Computed values

crystal; symmetry; case; functional; remark; result
HfZrMoZn; P4mm, #99; (110) facet, 7.1 Å thick film; HSE12+SOC; doubtful; density of states within about 0.2 eV of the Fermi energy 0.685 states/eV per atom
Pb2VO4; I4/mmm; -; PBEsol+DMFT; -; "maximum dynamically screened moment of a d shell in the paramagnetic state 0.713 μB; instantaneous d-shell moment (maximum over sites) 1.593 μB; m*/m_band 2.122"